First-principles data

DFT-LDA run on Cr2 Nb1 O8 Ti1 [Cmmm] finished: mean density of states in a window of roughly ±0.4 eV centred on E_F = 0.304 states/eV per atom, spin polarization near the Fermi level = 97.05 %, largest single-site spin moment (m_max) = 2.344 μ_B
DFT (PBEsol) run on Au3In5Sn3Sb [Amm2], -1.5% biaxial strain in the (001) plane finished: mean density of states in a window of roughly ±0.4 eV centred on E_F = 0.422 states/eV per atom, strain energy per atom = 2.516 meV/atom, average in-plane stress (tensile positive) = -0.862 GPa
DFT-LDA run on NaInFe4O8 [F-43m] (remark: not the ground state; doubtful: the average over energy may be far from the value at the Fermi level itself, and can even change the other way) finished: mean density of states in a window of roughly ±0.4 eV centred on E_F = 1.030 states/eV per atom, spin polarization near the Fermi level = -11.28 %
DFT-LDA run on SrAsNO2 [I4/mcm], on the lattice of SrSbNO2 (remark: doubtful) finished: mean density of states in a window of roughly ±0.4 eV centred on E_F = 0.457 states/eV per atom
DFT (PBEsol) run on Ta3Te4 [P63/m] finished: mean density of states in a window of roughly ±0.4 eV centred on E_F = 0.376 states/eV per atom
DFT (PBE) run on Hf2 Si8 Ti3 Zr3 [Pmm2] finished: mean density of states in a window of roughly ±0.4 eV centred on E_F = 0.548 states/eV per atom
PBE+D3(BJ) run on Mo1 S8 Ta1 V2 [P-6m2] finished: mean density of states in a window of roughly ±0.4 eV centred on E_F = 0.400 states/eV per atom, spin polarization near the Fermi level = -18.99 %, largest single-site spin moment (m_max) = 0.786 μ_B
DFT-LDA run on Ti3VSi8 [C222], +1% biaxial strain in the (001) plane finished: mean density of states in a window of roughly ±0.4 eV centred on E_F = 0.338 states/eV per atom
DFT (PBE) run on Al5 Au4 Sn3 [P-42m] finished: mean density of states in a window of roughly ±0.4 eV centred on E_F = 0.314 states/eV per atom
PBE+D3(BJ) run on S8 Sn1 Zr3 [Imm2] finished: mean density of states in a window of roughly ±0.4 eV centred on E_F = 0.223 states/eV per atom
DFT (PBEsol) run on Na1 O6 Os2 [Fd-3m] finished: mean density of states in a window of roughly ±0.4 eV centred on E_F = 0.587 states/eV per atom
PW91 run on AgIn5S8 [F-43m] (remark: doubtful) finished: mean density of states in a window of roughly ±0.4 eV centred on E_F = 0.050 states/eV per atom
r2SCAN+D3(BJ) run on Sn2Te3S [Cm] finished: mean density of states in a window of roughly ±0.4 eV centred on E_F = 0.327 states/eV per atom
DFT (PBEsol) run on Ga10 Hf1 Mn2 Sr1 [Pmmm] finished: mean density of states in a window of roughly ±0.4 eV centred on E_F = 0.611 states/eV per atom
AM05 run on Nb1 O8 Ta2 W1 [C2/m], +2.4% biaxial strain in the (001) plane finished: mean density of states in a window of roughly ±0.4 eV centred on E_F = 0.500 states/eV per atom
r2SCAN+rVV10 run on 1T'-molybdenum(IV) telluride finished: mean density of states in a window of roughly ±0.4 eV centred on E_F = 0.295 states/eV per atom
DFT (PBE) run on Ni2AuAg [C2/m], spins alternating (100) planes finished: mean density of states in a window of roughly ±0.4 eV centred on E_F = 1.125 states/eV per atom, largest single-site spin moment (m_max) = 0.383 μ_B, E − E(FM start) = -0.16 meV per Ni atom
r2SCAN+rVV10 run on As4 S1 Se1 [P-3m1] finished: mean density of states in a window of roughly ±0.4 eV centred on E_F = 0.338 states/eV per atom
DFT (PBE) run on BaLaAu10 [Pmmm] finished: mean density of states in a window of roughly ±0.4 eV centred on E_F = 0.412 states/eV per atom
DFT (PBEsol) run on Cu3 In5 Sb1 Sn3 [Amm2] finished: mean density of states in a window of roughly ±0.4 eV centred on E_F = 0.407 states/eV per atom
DFT (PBEsol) run on Ba4Co2P3Cl3 [C2/m] finished: mean density of states in a window of roughly ±0.4 eV centred on E_F = 0.569 states/eV per atom, spin polarization near the Fermi level = -53.77 %, largest single-site spin moment (m_max) = 1.287 μ_B
DFT (PBE) run on Co2 Ta1 Ti1 [P4/mmm], +2.4% shear strain between [001] and [110] finished: mean density of states in a window of roughly ±0.4 eV centred on E_F = 0.864 states/eV per atom, largest single-site spin moment (m_max) = 0.971 μ_B
DFT (PBEsol) run on C2 Nb1 Ta1 [R-3m] finished: mean density of states in a window of roughly ±0.4 eV centred on E_F = 0.333 states/eV per atom
GFN1-xTB (tight binding) run on W6ZnSiSe6 [P-6], +2.25% uniaxial strain along [0001], other dimensions held finished: mean density of states in a window of roughly ±0.4 eV centred on E_F = 0.124 states/eV per atom, strain energy per atom = 9.899 meV/atom, uniaxial stress σ (positive in tension) = 6.795 GPa
DFT (PBEsol) run on Nb2 S8 Ti1 V1 [Cm], +3% biaxial strain in the (001) plane finished: mean density of states in a window of roughly ±0.4 eV centred on E_F = 0.483 states/eV per atom, spin polarization near the Fermi level = 24.94 %, largest single-site spin moment (m_max) = 0.979 μ_B, strain energy per atom = 18.55 meV/atom, average in-plane stress (tensile positive) = 4.506 GPa
DFT (PBEsol) run on Nb2 O8 V1 W1 [Cmm2] (remark: not the ground state) finished: mean density of states in a window of roughly ±0.4 eV centred on E_F = 0.385 states/eV per atom, spin polarization near the Fermi level = 12.25 %, largest single-site spin moment (m_max) = 1.227 μ_B
AM05 run on Ni7Al2Pb2 [P-6m2] finished: mean density of states in a window of roughly ±0.4 eV centred on E_F = 0.599 states/eV per atom
DFT (PBE) run on SnSTe [P3m1] finished: mean density of states in a window of roughly ±0.4 eV centred on E_F = 0.456 states/eV per atom
revPBE run on Hf1 N4 Zr3 [P-3m1] finished: mean density of states in a window of roughly ±0.4 eV centred on E_F = 0.260 states/eV per atom
PBE+D3(BJ) run on Ag2 In2 Se1 Te3 [Pm], Pm order with 50% unlike pairs finished: mean density of states in a window of roughly ±0.4 eV centred on E_F = 0.195 states/eV per atom
rSCAN run on ZrTi3Si8 [C222] finished: mean density of states in a window of roughly ±0.4 eV centred on E_F = 0.328 states/eV per atom
DFT (PBEsol) run on Hf1 N7 Ti6 [I4/mmm], -2% biaxial strain in the (001) plane finished: mean density of states in a window of roughly ±0.4 eV centred on E_F = 0.386 states/eV per atom, strain energy per atom = 18.44 meV/atom, average in-plane stress (tensile positive) = -16.26 GPa